DFT results

interstitial H near the interface of orthorhombic Hf0.5Zr0.5O2(100) on amorphous SiO2, 0.9 Å into the amorphous SiO2 from interface 1, bonded to 1 O at charge +1, bonded to 1 Si at charge -1 by HSE06 hybrid DFT (remark: one site in one model; a metastable level; the H stays a proton, with its electrons on the stack's own atoms; this method missed its lab check; includes rebonding) -> vertical level above valence band of orthorhombic Hf0.5Zr0.5O2 (charge 0 to +1) 3.90 eV, relaxation energy after the vertical transition (charge 0 to +1) 1.62 eV, mass-weighted displacement ΔQ between the charge states (+1/0) 5.0 amu^½ Å